formula  space group  functional  result
BiGaO2S  P4mm  r2SCAN meta-GGA  elastic-constant Debye temperature TD 339.6 K
Co2In3  No. 164  PET-OMat-S (machine-learned potential)  isotropic shear modulus μ (Hill approximation) 46.98 GPa; E_Hill 121.3 GPa; elastic constant C11 153.0 GPa; elastic constant C12 74.51 GPa; elastic constant C13 55.68 GPa; elastic constant C33 194.3 GPa